## C2F6Zn in P21/c, at 2 GPa
HSE06+D3 results
mass density: 3.106 g/cm3
average nearest-neighbour interatomic distance: 1.430 Å
average F-site bond length (first coordination sphere): 1.367 Å

## TaNb$_2$Cu$_2$Al$_7$ in Cm
DFT-r2SCAN results
mass density: 6.165 g/cm3
average nearest-neighbour interatomic distance: 2.650 Å
cell parameter a: 13.69 Å
b lattice parameter: 5.360 Å
lattice parameter c: 5.049 Å
angle between the a and c axes of the conventional cell: 96.83 deg

## Mo$_3$MnIr$_4$ in Cmmm
DFT-r2SCAN results
remark: doubtful
mass density: 15.83 g/cm3
average nearest-neighbour interatomic distance: 2.728 Å
cell parameter a: 7.672 Å
b lattice parameter: 7.782 Å
lattice parameter c: 3.907 Å
mean Mo-site bond distance (CN = 12): 2.742 Å

## CoSnCl6 in R-3
DFT-r2SCAN results
mass density: 3.557 g/cm3
average nearest-neighbour interatomic distance: 2.442 Å
cell parameter a: 6.159 Å
lattice parameter c: 16.64 Å
mean Cl-site bond distance (CN = 2): 2.453 Å